Calculated properties

compound, symmetry, system, method, remark, result
Nb2Co2In, P4/mbm, -, GAM, -, computed band gap 0.00 eV
cubic ScF3, Pm-3m, -3% strain applied along the [110] axis, DFT-HSE06, -, computed band gap 8.78 eV
HfTi3O8, C222, -, MACE-MPA-0 (machine-learned potential), -, atomic volume 12.4 Å^3/atom
orthorhombic IrGe, Pnma, -, DFT-HSE06, -, density of electronic states g(E) within roughly 0.2 eV on either side of the Fermi level 0.405 states/eV per atom
trigonal BaSiV2O8, P-3m1, -, DFT-r2SCAN, -, formation enthalpy -2.88 eV per atom
tetragonal ZnScBi, P4/nmm, -, vdW-DF2, -, formation enthalpy -0.34 eV per atom
orthorhombic W3ZrS6Te2, Imm2, "uniaxial ε_[001] = +2%, ε_⊥ = 0", HSE06+D3(BJ), -, density of electronic states g(E) within roughly 0.4 eV on either side of the Fermi level 0.228 states/eV per atom; total energy per atom referenced to zero strain 4.843 meV/atom; uniaxial tensile stress (negative in compression) 3.930 GPa
LuZnSbO, P4/nmm, -, DFT-r2SCAN, -, atomic volume 18.9 Å^3/atom
Ga2TeSe2, P1, -, DFT-HSE06, -, formation enthalpy -0.60 eV per atom
monoclinic SnPt3S8, C2/m, -1.2% biaxial strain parallel to (100), DFT (LDA), doubtful, reciprocal of the direction-averaged inverse hole effective mass 0.905 m0
trigonal KNiRhCl6, P-31m, -, OFR2, -, maximum atom-resolved spin moment 1.369 Bohr magnetons
NpGa2, Fd-3m, -, DFT-r2SCAN, -, formation enthalpy -0.43 eV per atom
trigonal ordered Sc0.125Al0.75Ga0.125N, P3m1, +3.6% strain applied along the [0001] axis, DD-RSH-CAM, -, computed band gap 4.40 eV
orthorhombic CO2, Pbcn, -, RPA@r2SCAN, -, formation enthalpy -1.36 eV per atom
monoclinic AuCuSnTe3, P2_1/m, lattice parameters set to AgCuSnTe3 values, DFT-PBEsol, -, nearest-neighbor distance averaged over all atoms 2.724 Å; average nearest-neighbor distance at the 6-coordinate Au site 2.867 Å
rutile VO2, P42/mnm, -1.5% uniaxial strain along [110], MACE-MPA-0 (machine-learned potential), -, total energy per atom referenced to zero strain 2.225 meV/atom; uniaxial tensile stress (negative in compression) -4.596 GPa
A15 Zr3Au, -, "biaxially strained by +3% in the (111) plane, cell otherwise fixed", DFT-r2SCAN, -, density of electronic states g(E) within roughly 0.2 eV on either side of the Fermi level 0.992 states/eV per atom; average in-plane stress (σ_xx + σ_yy)/2 (tensile > 0) 7.027 GPa
MgZnHg4Se6, Cm, -, DFT-HSE06, -, computed lowest direct bandgap 0.742 eV
hexagonal SrCuSn, P6_3/mmc, -, DFT-HSE06, -, computed band gap 0.00 eV
rhombohedral SrAsH, R3m, +1.5% biaxial strain parallel to (0001), DFT-HSE06, -, absorption edge at α = 10 μm⁻¹ 2.594 eV; 589 nm reflectivity 22.24 %; refractive index at 589 nm 2.785; optical constant k at λ = 589 nm 0.001; refractive index at 193 nm 2.293; optical constant k at λ = 193 nm 1.558
NpSO5, -, two-dimensional (2D) nanosheet, DFT-PBEsol, doubtful, E_vac − E_F 6.30 eV
monoclinic Li4Pb2S5O, Cm, -, SevenNet-0 (machine-learned potential), -, formation enthalpy -0.75 eV per atom
gamma-Ti3O5, -, shear strain of +1.5% between the [010] and [100] directions, DFT-PBEsol, "doubtful: the average over energy may be far from the value at the Fermi level itself, and can even change the other way", density of electronic states g(E) within roughly 0.4 eV on either side of the Fermi level 0.705 states/eV per atom
CoPtGeSi3, R3m, -, MACE-MPA-0 (machine-learned potential), -, lowest q = 0 optical phonon frequency ν_opt (minus sign if imaginary) 78.50 cm⁻¹
cubic Ti7Ni, Im-3m, -, PET-OMat-S (machine-learned potential), -, compression modulus 107 GPa
trigonal B4P3As, P3m1, shear strain of +3.6% between the [11-20] and [1-100] directions, r2SCANh, -, computed lowest direct bandgap 2.737 eV
hexagonal CsSrSb, P6_3/mmc, -, MACE-MPA-0 (machine-learned potential), -, lowest q = 0 optical phonon frequency ν_opt (minus sign if imaginary) 20.09 cm⁻¹
Sc6Ru4FeCo, P4/mmm, +3% uniaxial strain along [100], DFT (LDA), -, magnetic moment 0.11 μB/atom
HfTiZr2O2, P1, at 4.5 GPa, DFT-HSE06, -, atomic volume 14.4 Å^3/atom
trigonal NbZrSTe3, P3m1, -, rVV10, -, density of electronic states g(E) within roughly 0.2 eV on either side of the Fermi level 0.766 states/eV per atom
Ba4Bi2Se, I4/mmm, -, MACE-MPA-0+D3(BJ) (machine-learned potential), -, atomic volume 46.6 Å^3/atom
Ag2CdGeSSe3, P1, -, DFT-r2SCAN, -, electron effective mass 0.08 m0